Computed values

Q: What does r2SCAN+D3(BJ) give for C5H5FIN (P21/m, no. 11) (remark: doubtful)?
A: The harmonic average of the effective mass of holes over crystal directions is 2.282 mₑ.

Task: estimate the DFT-PBEsol result for monoclinic silver antimony sulfide (C2/c, no. 15) (-1.2% (100) biaxial strain) (remark: doubtful).
Answer: harmonic average of the effective mass of holes over crystal directions 0.425 mₑ

Q: What does DFT (LDA) give for Fe3Ni2 (P-3m1, no. 164) (remark: doubtful: it includes the strain energy of another functional's geometry)?
A: The enthalpy of formation is 0.6 eV atom⁻¹.

Q: What does DFT-PBEsol give for RuCu3Al6 (P3m1, no. 156)?
A: The enthalpy of formation is -0.3 eV atom⁻¹.